Computed values

ZnSiN2 in R3m / DFT (PBE) / mean electron effective mass 0.20 m_e